Task: estimate the ωB97M-V/SMD//B3LYP-D4 result for the Si-Br cleavage reaction between the OH⁻ anion and halogen-etched silicon in aqueous media (cluster model: Si(SiH3)3-Br) (no additional explicit waters, 1 M etchant, direct pathway without adduct formation) (remark: this method missed its lab check; with so few waters the separated reactants lie too high, so the etchant seems too reactive).
Answer: complexation free energy at 25 °C (reactant complex minus separated reactants) 17.0 kJ/mol and ΔGPC relative to isolated reactants (T = 25 °C) -137.1 kJ/mol

Q: What does r2SCAN-D4/SMD//B3LYP-D4 give for the aqueous cleavage of the Si-Si bond of SiH(OSiH3)(SiH3)-SiH3 (a cluster model of silicon's native oxide) by HF2⁻ with NH4⁺ (3 further explicit waters, etchant at 1 mol/L, its parts already together, associative path) (remark: this method missed its lab check)?
A: The complexation free energy at 25 °C (reactant complex minus separated reactants) is 32.7 kJ/mol, the free energy of activation from the separated reactants to the first transition state at 25 °C (Si–F bond formation with 2 hydrogen transfers) is 43.0 kJ/mol, the relative Gibbs energy of intermediate 1 (adduct, 25 °C, separated reactants = 0) is 38.7 kJ/mol, the Gibbs free energy of TS2 (Si–Si bond cleavage) relative to the separated reactants at 25 °C is 82.9 kJ/mol, the free energy of intermediate 2, with the bond cleaved and a new group on the centre, relative to the isolated reactants at 25 °C is 71.3 kJ/mol and the Gibbs energy ΔG at 25 °C of the third TS referenced to the separated reactants (Si–F bond formation accompanied by 3 hydrogen transfers) is 68.4 kJ/mol.

Q: What does PBE0-D3(BJ)/SMD//B3LYP-D4 give for Ge–Ge bond scission in the Ge model cluster Ge(GeH3)(OH)F–GeH3 by F⁻(aq) (3 added explicit waters, c(etchant) = 1 mol/L, along the associative path) (remark: this method missed its lab check)?
A: The complexation free energy at 25 °C (reactant complex minus separated reactants) is 24.5 kJ/mol, the free energy of the Ge–F bond-forming transition state TS1 relative to the isolated reactants at 25 °C is 27.2 kJ/mol, the relative Gibbs energy of intermediate 1 (adduct, 25 °C, separated reactants = 0) is 22.3 kJ/mol, the Gibbs energy of the second transition state relative to the separated reactants (Ge-O forms and Ge-Ge breaks, 25 °C) is 133.2 kJ/mol, the free energy of intermediate 2, with the bond cleaved and a new group on the centre, relative to the isolated reactants at 25 °C is 113.5 kJ/mol and the ΔG‡ for H transfer via TS3 measured from the separated reactants at 25 °C is 118.3 kJ/mol.

Task: estimate the ωB97M-V/SMD//B3LYP-D4 result for the aqueous oxidation of the Si-P bond of SiH2(OH)-PH2 (a cluster model of phosphorus-doped silicon) by H2SO5 (3 extra waters included explicitly, relative to the preassociated etchant at 1 M, multistep oxidation path) (remark: this method missed its lab check).
Answer: complexation free energy at 25 °C (reactant complex minus separated reactants) 17.9 kJ/mol, Gibbs energy of the first transition state relative to the separated reactants (P-O forms, O-O breaks and H transfer, 25 °C) 88.7 kJ/mol, Gibbs energy of the first intermediate relative to the separated reactants (with the bond whole after the oxidant has split, 25 °C) -311.0 kJ/mol, Gibbs energy of the second intermediate relative to the separated reactants (with the bond whole after the oxidant has split, 25 °C) -323.1 kJ/mol, Gibbs energy at 25 °C of the third activated complex (formation of the Si–O bond and transfer of hydrogen) taking the separated reactants as zero -310.4 kJ/mol and Gibbs energy of the third intermediate relative to the separated reactants (adduct after the oxidant has split, 25 °C) -345.2 kJ/mol

Task: estimate the LC-ωPBE-D3(BJ)/SMD//B3LYP-D4 result for the aqueous oxidation of the Si-C bond of Si(OH)2F-CH3 (a cluster model of a low-k organosilicate) by H2O2 (3 further explicit waters, etchant at 1 mol/L, multistep oxidation) (remark: this method missed its lab check).
Answer: complexation free energy at 25 °C (reactant complex minus separated reactants) 23.3 kJ/mol, Gibbs free energy change for forming the intermediate adduct from the separated reactants at 25 °C 81.8 kJ/mol, Gibbs energy of the second transition state relative to the separated reactants (C-O forms, Si-C breaks and O-O breaks, 25 °C) 182.9 kJ/mol and ΔGPC relative to isolated reactants (T = 25 °C) -312.4 kJ/mol

Task: estimate the ωB97M-V/C-PCM//B3LYP-D4 result for the aqueous cleavage of the Si-O bond of Si(OSiH3)3-OH (a cluster model of SiO2) by NH3 (3 further explicit waters, etchant at 1 mol/L, associative path) (remark: this method missed its lab check).
Answer: complexation free energy at 25 °C (reactant complex minus separated reactants) 28.7 kJ/mol, free energy of the second transition state (2 hydrogen transfers) with respect to the isolated reactants at 25 °C 140.7 kJ/mol, ΔG(IM2) relative to isolated reactants (adduct, T = 25 °C) 137.3 kJ/mol and ΔG‡ for H transfer via TS3 measured from the separated reactants at 25 °C 140.2 kJ/mol

Task: estimate the ωB97M-V/C-PCM//B3LYP-D4 result for hydrolytic cleavage of the silicon–germanium bond of the SiGe model compound Si(GeH3)(SiH3)(OH)-GeH3 by H2O in an aqueous medium (pure water, 3 explicit water molecules added, direct reaction, no adduct formed) (remark: this method missed its lab check).
Answer: complexation free energy at 25 °C (reactant complex minus separated reactants) 16.6 kJ/mol, Gibbs energy of the first transition state relative to the separated reactants (Si-O forms, Si-Ge breaks and 2 H transfers, 25 °C) 96.9 kJ/mol, ΔG(separated reactants → intermediate) at 25 °C, with the bond cleaved and a new substituent on the central atom 80.7 kJ/mol, free energy of the second transition state (2 hydrogen transfers) with respect to the isolated reactants at 25 °C 80.4 kJ/mol and ΔGPC relative to isolated reactants (T = 25 °C) -59.7 kJ/mol

Task: estimate the PBE0-D3(BJ)/SMD//B3LYP-D4 result for the aqueous cleavage of the Si-N bond of Si(NHSiH3)2(NH2)-NH2 (a cluster model of silicon nitride) by HF2⁻ with NH4⁺ (3 further explicit waters, etchant at 1 mol/L, its parts already together, associative path) (remark: this method missed its lab check).
Answer: complexation free energy at 25 °C (reactant complex minus separated reactants) 3.7 kJ/mol, free energy of the Si–F bond-forming transition state TS1 relative to the isolated reactants at 25 °C 27.0 kJ/mol, Gibbs free energy change for forming the intermediate adduct from the separated reactants at 25 °C -32.0 kJ/mol, Gibbs free energy change ΔG on going from the separated reactants to the second TS (Si–N scission) at 25 °C -8.1 kJ/mol and ΔGPC relative to isolated reactants (T = 25 °C) -66.6 kJ/mol

Task: estimate the PBE0-D3(BJ)/SMD//B3LYP-D4 result for the aqueous cleavage of the Sn-O bond of Sn(OH)3-OZn(OH)(H2O)2 (a cluster model of an oxide of In, Ga, Zn or Sn, such as IGZO or ITO) by acid hydrolysis with H3O⁺ (1 M etchant, +3 explicit H2O, hydrolytic cleavage) (remark: this method missed its lab check; includes the metal's uptake of water; the metal may hold too few waters; forms with a further bridge, which can be much lower, were left out).
Answer: complexation free energy at 25 °C (reactant complex minus separated reactants) -116.6 kJ/mol, Gibbs energy of the transition state relative to the separated reactants (Sn-O breaking and H transfer, 25 °C) -72.6 kJ/mol and ΔGPC relative to isolated reactants (T = 25 °C) -99.1 kJ/mol

Task: estimate the PBE0-D3(BJ)/SMD//B3LYP-D4 result for the aqueous cleavage of the Si-Si bond of SiH2(SiH3)-SiH3 (a cluster model of silicon) by HF (2 further explicit waters, etchant at 1 mol/L, associative path) (remark: this method missed its lab check).
Answer: complexation free energy at 25 °C (reactant complex minus separated reactants) 26.4 kJ/mol, free energy of activation from the separated reactants to the first transition state at 25 °C (Si–F bond formation with 2 hydrogen transfers) 115.2 kJ/mol, Gibbs free energy change for forming the intermediate adduct from the separated reactants at 25 °C 108.4 kJ/mol, Gibbs free energy of TS2 (Si–Si cleavage and H transfer) relative to the separated reactants at 25 °C 120.3 kJ/mol and ΔGPC relative to isolated reactants (T = 25 °C) -26.2 kJ/mol

Q: What does LC-ωPBE-D3(BJ)/SMD//B3LYP-D4 give for Si–Si bond breaking by F⁻ attack on Si(SiH3)F2-SiH3 in water (cluster model for Si) (no extra explicit H2O, [etchant] = 1 M, associative mechanism) (remark: this method missed its lab check; with so few waters the separated reactants lie too high, so the etchant seems too reactive)?
A: The complexation free energy at 25 °C (reactant complex minus separated reactants) is 17.6 kJ/mol, the Gibbs free energy change for forming the intermediate adduct from the separated reactants at 25 °C is -84.9 kJ/mol and the ΔGPC relative to isolated reactants (T = 25 °C) is -0.6 kJ/mol.

Q: What does ωB97M-V/C-PCM//B3LYP-D4 give for the aqueous cleavage of the W-O bond of WO2(OH)-OWO2OH (a cluster model of WO3) by OH⁻ (2 further explicit waters, etchant at 1 mol/L, hydrolysis) (remark: this method missed its lab check; includes the metal's uptake of water; the metal may hold too few waters; forms with a further bridge, which can be much lower, were left out)?
A: The complexation free energy at 25 °C (reactant complex minus separated reactants) is -170.3 kJ/mol and the ΔGPC relative to isolated reactants (T = 25 °C) is -148.0 kJ/mol.

Q: What does r2SCAN-D4/SMD//B3LYP-D4 give for Si–Si oxidation in SiF3–SiH(SiH3)2 (Si cluster model) by CH3COOOH(aq) (microsolvated by 3 additional H2O, c(etchant) = 1 mol/L, oxidation in multiple steps) (remark: this method missed its lab check)?
A: The complexation free energy at 25 °C (reactant complex minus separated reactants) is 24.9 kJ/mol, the ΔG‡(TS1) vs. separated reactants (Si–O formation + H transfer, 25 °C) is 23.3 kJ/mol, the Gibbs free energy change for forming the intermediate adduct from the separated reactants at 25 °C is 7.1 kJ/mol, the relative Gibbs energy of transition state 2 (separated reactants = 0), formation of 2 Si–O bonds, cleavage of Si–Si and O–O, 25 °C is 5.5 kJ/mol and the ΔGPC relative to isolated reactants (T = 25 °C) is -499.1 kJ/mol.

Task: estimate the LC-ωPBE-D3(BJ)/SMD//B3LYP-D4 result for the aqueous oxidation of the Si-Si bond of SiF3-SiH2CH3 (a cluster model of carbon-doped silicon) by peracetic acid (3 further explicit waters, etchant at 1 mol/L, multistep oxidation) (remark: this method missed its lab check).
Answer: complexation free energy at 25 °C (reactant complex minus separated reactants) 28.3 kJ/mol, ΔG‡(TS1) vs. separated reactants (Si–O formation + H transfer, 25 °C) 38.4 kJ/mol, Gibbs free energy change for forming the intermediate adduct from the separated reactants at 25 °C 35.5 kJ/mol, G(TS2) − G(separated reactants) for Si–O bond making, Si–Si and O–O bond breaking and H transfer at 25 °C 74.7 kJ/mol and ΔGPC relative to isolated reactants (T = 25 °C) -523.8 kJ/mol

Q: What does r2SCAN-D4/SMD//B3LYP-D4 give for the oxidation of the Si-Si bond in the SiH3-SiH3 cluster (a model for silicon) by the HO2⁻ anion in aqueous medium (1 extra explicit H2O, 1 M etchant, multistep oxidation) (remark: this method missed its lab check; with so few waters the separated reactants lie too high, so the etchant seems too reactive)?
A: The complexation free energy at 25 °C (reactant complex minus separated reactants) is 24.8 kJ/mol, the free energy ΔG_int at 25 °C of the reaction intermediate prior to bond scission relative to the free reactants is 6.8 kJ/mol, the G(TS2) − G(separated reactants) at 25 °C (TS2: Si–O formation, Si–Si and O–O cleavage) is 4.6 kJ/mol and the ΔGPC relative to isolated reactants (T = 25 °C) is -503.8 kJ/mol.

Q: What does ωB97M-V/C-PCM//B3LYP-D4 give for the aqueous cleavage of the Ti-N bond of Ti(OOH)(OH)2-NHTi(OH)3 (a cluster model of titanium nitride in peroxide) by acid hydrolysis with H3O⁺ (3 further explicit waters, etchant at 1 mol/L, hydrolysis) (remark: this method missed its lab check; includes the metal's uptake of water; the metal may hold too few waters; forms with a further bridge, which can be much lower, were left out)?
A: The complexation free energy at 25 °C (reactant complex minus separated reactants) is -45.7 kJ/mol, the ΔGTS relative to the free reactants for Ti–N bond scission at 25 °C is -29.8 kJ/mol and the ΔGPC relative to isolated reactants (T = 25 °C) is -125.7 kJ/mol.